Simulation summary

Sn4CuAu3 [P-3m1], neutral gold vacancy (V_Au) (site 2 of 4), 48-atom cell, from the pure elements
functional: SOGGA11
remark: doubtful: it includes the strain energy of another functional's geometry
defect formation energy: 0.48 eV

merenskyite (PdTe2), calcium-on-palladium substitution (Ca_Pd), 1 in 9
functional: HSE06
substitution energy: -0.02 eV

TaHfSe [P4/nmm], freestanding sheet, 2 layers
functional: HSE03
work function Φ: 4.01 eV

La2CaSbN [P4/mmm], neutral nitrogen vacancy (V_N), 40-atom cell
functional: r2SCAN+SOC
DOS near E_F (about ±0.4 eV): 0.699 states/eV per atom

InTe [R-3m], freestanding sheet, 1 layer
functional: SevenNet-l3i5+D3(BJ) (machine-learned potential)
energy of cleavage: 0.26 J/m2

TaHf4Se10 [P-3m1], arsenic-on-selenium substitution (As_Se) (site 1 of 5), 1 in 40
functional: r2SCAN+D3(BJ)
unit-cell parameter a: 3.695 Å
unit-cell edge length c: 30.99 Å
average nearest-neighbor distance at the 3-coordinate dopant site: 2.643 Å
atomic volume change ΔΩ/Ω_0: -0.524 %

ScLa2Ge2, (100) slab, about 8 Å thick (on the ordered crystal's own axes), with Y for the outermost La
functional: HSE06
work function Φ: 2.96 eV

PdV2S2Se4 [C2/m], sheet, 1 layer
functional: r2SCAN+rVV10
theoretical VBM–CBM gap: 0.00 eV

In3Au4Sb [Pmm2]
functional: r2SCAN+SOC
DOS near E_F (about ±0.4 eV): 0.337 states/eV per atom

In5CuY [P4/mmm]
functional: rMS-RPBEl
DOS near E_F (about ±0.4 eV): 0.415 states/eV per atom

VTi6Sb2 [P-62m], neutral vanadium on the antimony site, 27-atom cell
functional: SCAN+rVV10
DOS near E_F (about ±0.4 eV): 1.032 states/eV per atom

Ta5Nb4Pd [P4/mmm]
functional: r2SCAN+SOC
theoretical VBM–CBM gap: 0.00 eV